Task: estimate the a mean-field microkinetic model on r2SCAN+rVV10//rev-vdW-DF2 (worse than guessing on published processes) result for thermal ALD of NbSi2 on Si-terminated NbSi2(10-12) using Nb(CH3O)5 and then Si2H6 (doses: 10 Pa for 2 s then 100 Pa for 10 s, with 5 s purges) (remark: this model missed its lab check; growth from the precursor alone may be false; the model has no sink for the precursor's carbon, so any that stays limits growth; saturation is unsure, as dense layers rebuild the surface; no growth of NbSi2, with solid C favoured; that may be false, as this functional puts deposition too far uphill; a gap in growth may be false, as a full layer can jam in the model).
Answer: net areal density of Nb atoms added per cycle at 200 °C 0.00 atoms/nm² and net areal density of Si atoms added per cycle at 200 °C 0.00 atoms/nm²